Calculations on magnesium diffusing by the vacancy mechanism in Ni2Al3 in P-3m1 (starting from Mg on Ni's site and a vacancy of Ni, whose lowest pair has Mg moved to Al's site) with r²SCAN yield a magnetic moment of Mg (at the transition state) of 0 μB, a relaxation volume (at the transition state) of 15.8 Å³, a shortest Mg-Al distance (at the transition state) of 2.70 Å and a shortest Mg-Ni distance (at the transition state) of 2.70 Å.